With r2SCAN+rVV10 shifted to the HSE06 gap, we obtain for SnCs2ICl3 (I4mm) a refractive index extrapolated to infinite wavelength of 1.98, an ε∞ of 3.91, a 589 nm refractive index of 2.46, an optical anisotropy Δn in the long-wavelength limit of 0.098, a 589 nm birefringence of 0.665 and an energy at which direct absorption first reaches 1 per micrometre of 2.05 eV.